First-principles data

According to r²SCAN, antipolar orthorhombic (Pbca) ZrO$_2$ doped with 6.25 cat.% Ge (epitaxial constraint: polar phase (111), biaxial strain +2%, orientation of lowest energy for this phase, 1 SQS, Zr$_{30}$Ge$_2$O$_{64}$) (remark: not checked against measurements; the polar phase is strongly distorted) has a relative energy with respect to the ferroelectric Pca2_1 film of 52.1 meV per formula unit.
At the HSE06 level, a-InGaZnO (In:Ga:Zn = 1:4:1) with one O atom replaced by N (on a fourfold-coordinated O site with Ga (1.82, 2.03, 2.18 Å) and In (2.34 Å) neighbors in the pristine host) (remark: a learned potential made the glass; not checked against measurements, and a related check on crystals missed; a single hole may be bound too weakly; one site in one model) shows a (+1/0) thermodynamic transition level below the conduction band edge of 1.43 eV, a (0/-1) thermodynamic transition level below the conduction band edge of 1.51 eV, a (+1/0) thermodynamic transition level above the valence band edge of 1.71 eV and a (0/-1) thermodynamic transition level above the valence band edge of 1.63 eV.
At the PBE0-D3(BJ)//ωB97X-D3(BJ) level, the reaction InF$_2$Br(g) + e⁻ → InFBr⁻(g) + F(g) (remark: not checked against measurements) shows a minimum energy thermochemically required for the reaction at 0 K of 1.09 eV.
At the HSE06 level, W on Si's site in diamond cubic Si (space group Fd-3m) (in its lowest form at each charge) shows a (0/-1) thermodynamic transition level above the valence band edge of 1.08 eV, a dε(0/-1)/dP, referenced to the VBM of -10 meV/GPa and a linear pressure coefficient of E$_{CBM}$ − ε(0/-1) of -8 meV/GPa.
According to RPBE//rev-vdW-DF2, the reaction Rh(CO)* → Rh* + CO* on Si-terminated MnP-type RhSi(011) (axes b < a < c) (remark: this method puts whole depositions too far uphill) has a reaction energy for separately adsorbed reactants and products of 0.93 eV.
At the ωB97M-V//ωB97X-D3(BJ) level, dissociative electron attachment to gas-phase MoClBr$_4$ yielding Br⁻ and MoClBr$_3$ (remark: not checked against measurements) shows a minimum energy thermochemically required for the reaction at 0 K of -2.26 eV.
At the r²SCAN on r²SCAN+rVV10 geometries level, the reaction Al-O + H2O → Al-OH + H-O of one molecule with one Al-O bond in amorphous HfAl2O5 (mean over 2 typical bonds) (remark: barely checked against measurements; a learned potential made the glass; probably about 0.2 eV too low, to judge by coupled cluster on molecules; the search is unsure in glasses with a metal; many such bonds gave no path; the molecule may have easier ways to react; at some sites the attacked bond doesn't fully break; at some sites a higher saddle may lie on the way; at some sites it includes a lasting rearrangement of the glass) shows a relative TS energy ΔE$_{TS}$ (w.r.t. the gas-phase reactant and guest-free glass) of 1.56 eV.
According to transition-state theory on PBE0-D3(BJ), the gas-phase reaction Ti(OEt)4 + H2S → Ti(OEt)3(SH) + EtOH (remark: not checked against measurements; the saddle lies below the separated products; the barrier from the reactants' complex may be much higher) has a log10 k$_{eff}$ (s⁻¹) per molecule at 100 Pa co-reactant pressure and 200 °C of -0.7, a log10 k$_{eff}$ (s⁻¹) per molecule at 100 Pa co-reactant pressure and 300 °C of -0.2 and a log10 k$_{eff}$ (s⁻¹) per molecule at 100 Pa co-reactant pressure and 400 °C of 0.1.